Simulation summary

VNbAs2P2 (Cm) was studied in HSE06, where its calculated band gap equals 0.00 eV.